{"compound": "4H-SiC", "space_group": "P6_3mc", "system": "substitutional Co on the C site, 4H, C k site, +1 charge state, off-center Co, resembling a vacancy–interstitial pair, free-carrier scattering neglected, defect concentration 1×10²⁰ cm⁻³", "method": "r2SCAN + T-matrix and Boltzmann transport", "remark": "this method missed its lab check on dopants that give free carriers; the defect's scattering is probably a little low", "lattice thermal conductivity perpendicular to the c axis at 300 K [W m⁻¹ K⁻¹]": 137, "lattice thermal conductivity along the c axis at 300 K [W m⁻¹ K⁻¹]": 130}